Within Stillinger-Weber (force field), Zn7S3Se2Te2 (Imm2) is found to have a bulk modulus B of 84 GPa.